Calculated properties

According to ωB97M-V/SMD//B3LYP-D4 with no outer waters, Ag(C2O4)(H2O)2⁻ (aq) (roughly tetrahedral, singlet, ligand bound by 2 carboxyl O; ligand, in any protonation state: oxalate) has a min. WBI, Ag–O(ligand carboxyl) of 0.11, a largest silver–carboxyl oxygen Wiberg bond order of 0.12, a minimum Ag–water Wiberg bond order of 0.06 and a largest Wiberg index between silver and any aqua ligand of 0.13.